First-principles data

transition-state theory on rev-vdW-DF2//r2SCAN+rVV10 predicts that bis(cyclopentadienyl)ruthenium adsorbed on β-Si3N4(0001) with 6.0 Si-H/nm² and 6.0 NH/nm² (1.50 nm² surface unit cell) (remark: not checked against measurements) has a k_B T² d ln k_des/dT for molecular desorption at 250 °C of 0.44 eV, a log10 of the molecular desorption rate constant in s⁻¹ at 150 °C of 11.4, a log10 of the molecular desorption rate constant in s⁻¹ at 250 °C of 12.4 and a log10 of the molecular desorption rate constant in s⁻¹ at 350 °C of 13.1.

transition-state theory on rev-vdW-DF2//r2SCAN+rVV10 gives bis(acetylacetonato)dioxomolybdenum adsorbed on a full inhibitor layer of acetylacetone (enol) (bound by Hacac + OH* → C5H7O2* + H2O; 3.6 per nm²) on a-Al2O3 with a surface OH coverage of 7.2 per nm² (surface cell area 1.11 nm², p = 10 Pa) (remark: not checked against measurements; crowded by its periodic images; one patch of a glass that a learned potential made; the slab has a lower form; with estimated vibrations) a log10 of the equilibrium fractional coverage by the intact molecule at 250 °C, ignoring reactions of -8.7.